hybrid DFT (HSE06) gives free-standing 2H-WSe2 monolayer with an adsorbed In atom (remark: such sites, shapes and spins missed their lab check) a vertical height of In above the outermost atomic layer of the monolayer, charge state 0 of 2.52 Å, a net Bader charge of In in the 0 charge state of 0.45 e, a minimum In–Se distance for defect charge -1 of 2.94 Å, a vertical height of In above the outermost atomic layer of the monolayer, charge state -1 of 2.40 Å and a net Bader charge of In in the -1 charge state of 0.47 e.